Calculated properties

Crystal  Space group  Functional  Calculated band gap [eV]  experiment
3C-CSi  -  PBE0  3.01  band gap = 2.2 eV (3C, bulk)
SnGe3Se4  Pm-3m  LDA  0.00  -